DFT results

* PbMgBr4 (space group I41/a): r²SCAN+rVV10 calculated energy gap 4.04 eV
* Cs4Na2Tl2Pb7 (space group P1): hybrid DFT (HSE06) calculated energy gap 0.72 eV